With WC, we obtain for PbSnCl4 [C2/m, No. 12] an electron band mass of 0.78 m_e.
With GFN1-xTB (tight binding), we obtain for PbSi5N8 [R-3m, No. 166] an electron band mass of 0.29 m_e.